Simulation summary

crystal & symmetry & case & functional & remark & result \\
\hline
Sc4As3S & Cmmm & +1% biaxial strain in the (001) plane & GGA-PBEsol & without LO-TO splitting & highest zone-center phonon frequency 281 cm⁻¹ \\
Ca$_3$CdO$_4$ & #47 & - & HSE06 & - & calculated band gap 3.68 eV \\
Ca$_2$Ti$_2$SnSiO$_{10}$ & #5 & - & GGA-PBEsol & - & lowest optical phonon at the zone centre (negative if imaginary) -124.3 cm⁻¹ \\
Ga2AlP2As & I-4m2 & at 2 GPa & r²SCAN & - & change in volume -2.222 % \\
HfZrN$_2$O & #107 & +1.5% [110] uniaxial strain, lateral dimensions fixed & MACE-MPA-0 (machine-learned potential) & - & energy relative to the unstrained cell 3.038 meV/atom; uniaxial stress, positive in tension 3.613 GPa \\
V$_5$RuGa$_2$ & #115 & - & HSEsol & - & density of states within about 0.2 eV of the Fermi level 0.744 states/eV per atom \\
In$_2$Al$_3$AsP$_4$ & #160 & - & LDA & - & mean electron effective mass 0.36 electron masses \\
ScGaO$_3$ & #155 & - & TASK & doubtful & hole mass (harmonic mean over directions) 2.290 m_e \\
Mn$_2$N & #194 & ε$_{biax}$ = +3.6% in the (0001) plane, all other strains zero & HSE12s & - & lowest optical phonon at the zone centre (negative if imaginary) 115.3 cm⁻¹ \\
ZnRhF6 & R-3 & +1.6% biaxial strain in the (0001) plane & r²SCAN & without LO-TO splitting & highest zone-center phonon frequency 613 cm⁻¹ \\
ZnO & #186 & +1% biaxial strain parallel to (11-20) & r²SCAN & - & volume 11.9 Å³ per atom \\
TaAlRu$_4$ & #216 & - & LDA & - & density of states within about 0.2 eV of the Fermi level 1.109 states/eV per atom \\
CaInO2I & C2/m & - & GGA-PBEsol & - & transverse speed of sound in a polycrystal 2.014 km/s; elastic Debye temperature 247.0 K \\
TaPd$_2$ & #63 & +1.6% biaxial strain parallel to (001) & HISS+SOC & doubtful & density of states within about 0.2 eV of the Fermi level 0.299 states/eV per atom; energy relative to the unstrained cell 11.47 meV/atom; mean in-plane stress, positive in tension 7.040 GPa \\
LaYGa2Zn2 & P-3m1 & - & GGA-PBEsol & - & resistivity times mean free path, ρλ (in the basal plane) 15.52 10⁻¹⁶ Ω m²; resistivity times mean free path, ρλ (along c) 35.47 10⁻¹⁶ Ω m²; Poisson's ratio (Hill average) 0.214; longitudinal speed of sound in a polycrystal 4.726 km/s; transverse speed of sound in a polycrystal 2.852 km/s; elastic Debye temperature 340.8 K \\
ZrCoPtZn & #216 & - & r²SCAN & - & density 11.06 g/cm³; mean distance to the nearest neighbour 2.715 Å; lattice constant a 6.271 Å; mean distance from the Pt site to its 8 nearest neighbours 2.715 Å \\